First-principles data

Formula	Symmetry	Functional	vL (polycrystal) [km s⁻¹]	Polycrystalline shear wave velocity [km s⁻¹]	Elastic Debye temperature θD [K]	expt.
Zn2AlGa3O8	R-3m	PBEsol	7.267	3.871	595.0	-
Na3TaS4	P-43m	PET-MAD-S 1.6 (machine-learned potential)	3.188	1.892	181.4	-
LiNiO2	P21/c	PBEsol	6.797	3.790	620.2	-
Pd	R-3m	PBEsol	4.665	1.899	261.5	Pd (Fm-3m): longitudinal speed of sound = 4.57 km/s (ultrasonic); Pd (fcc, Fm-3m): transverse speed of sound = 1900 m/s, Debye temperature = 274 K
LiYAuGa	F-43m	MACE-MPA-0 (machine-learned potential)	3.810	1.777	224.4	-
ZrTi3Co4Si4	I4mm	PBEsol	7.202	4.052	564.8	-
NiAl	P2_13	PET-OMAD-S (machine-learned potential)	6.598	3.640	527.5	-
TiRh7	Fm-3m	PET-MAD-S 1.6 (machine-learned potential)	5.989	3.435	473.5	-
Mg2SnGeAs3P	P1	PBEsol	4.665	2.440	276.7	-
VMoSi2Ge2	Cm	PBEsol	7.294	4.538	622.0	-
Ca3YSc2Pt6	C2	PBEsol	3.603	1.758	214.8	-
Ti2NiPd2	Cm	PBEsol	5.217	2.202	306.8	-